Task: estimate the DFT-PBEsol result for NiAs-type platinum monobismuthide [P6$_3$/mmc, no. 194].
Answer: density 14.84 g cm⁻³, mean NN distance 2.804 Å, lattice parameter a 4.366 Å, length of lattice vector c 5.480 Å and mean bond length between the Bi site and its 6 nearest neighbours 2.869 Å
In the lab, it shows a = 4.315, c = 5.49 Å (NiAs type).

Task: estimate the PBE+D3(BJ) result for Sn$_2$S$_3$Se [Pmc2$_1$, no. 26] (+2.4% uniaxial strain along [010]).
Answer: elastic strain energy 4.180 meV atom⁻¹ and longitudinal stress in uniaxial tension (+) or compression (−) 2.414 GPa

Q: What does DFT-PBEsol give for HgZn$_3$Te$_4$ [Amm2, no. 38] (-1% uniaxial strain along [010])?
A: The hole effective mass (harmonic mean over directions) is 0.108 mₑ, the elastic strain energy is 0.577 meV atom⁻¹ and the longitudinal stress in uniaxial tension (+) or compression (−) is -0.584 GPa.

Task: estimate the PBE+rVV10L result for AgCuO$_2$ [C2/m, no. 12].
Answer: N(E) within ~0.2 eV of E$_F$ 0.347 states/eV per atom and average Fermi velocity 2.119 10⁵ m/s

Task: estimate the PBE+U result for RbKVO3 [Cmcm].
Answer: mean atomic volume 18.2 Å³ per atom

Task: estimate the DFT-PBEsol result for Pt$_3$In [Pm$\bar{3}$m, no. 221] (on the lattice of Ag3In) (remark: without LO-TO splitting).
Answer: highest Γ-point phonon frequency 136 cm⁻¹

Task: estimate the rev-vdW-DF2 result for Ge$_4$SSe$_2$Te [Pm, no. 6] (+0.5% uniaxial strain along [010]).
Answer: mean atomic volume 24.2 Å³ per atom

Task: estimate the DFT-PBE result for HfSiO4 [F-43m] (at 1.5 GPa).
Answer: calculated lowest direct bandgap 4.837 eV